Simulation summary

formula  symmetry  case  method  remark  result
Ti<sub>5</sub>Si<sub>3</sub>  P6<sub>3</sub>/mcm  Ta impurity, rich limits set by the pure elements or spontaneous vacancies, ignoring other compounds  DFT (r2SCAN)  this method missed its lab check  equilibrium activation energy for diffusion by the Ti vacancy mechanism, relative to its most stable site (Ti-rich limit) 6.06 eV; Q (V_Ti mechanism, equilibrium, Si-rich, from the most stable site) 4.76 eV
TiN  Fm-3m  dissolved Ag, rich limits set by the pure elements or spontaneous vacancies, ignoring other compounds  PBEsol on r2SCAN geometries  the same calculation in r2SCAN missed its lab check  equilibrium activation energy for diffusion by the Ti vacancy mechanism, relative to its most stable site (Ti-rich limit) 5.95 eV; Q (V_N mechanism, equilibrium, Ti-rich, from the most stable site) 3.51 eV; Q (V_Ti mechanism, equilibrium, N-rich, from the most stable site) 3.41 eV; equilibrium activation energy for diffusion by the N vacancy mechanism, relative to its most stable site (N-rich limit) 11.12 eV
RuTi  Pm-3m  Mo impurity, rich limits set by the pure elements or spontaneous vacancies, ignoring other compounds  DFT (r2SCAN)  this method missed its lab check  Q (V_Ti mechanism, equilibrium, Ru-rich, from the most stable site) 5.10 eV; equilibrium activation energy for diffusion by the Ti vacancy mechanism, relative to its most stable site (Ti-rich limit) 9.51 eV
Ti2N  P42/mnm  dissolved Sn, rich limits set by the pure elements or spontaneous vacancies, ignoring other compounds  optB86b-vdW on r2SCAN geometries  the same calculation in r2SCAN missed its lab check; this route is in doubt  equilibrium activation energy for diffusion by the Ti vacancy mechanism, relative to its most stable site (Ti-rich limit) 4.79 eV; Q (V_Ti mechanism, equilibrium, N-rich, from the most stable site) 2.61 eV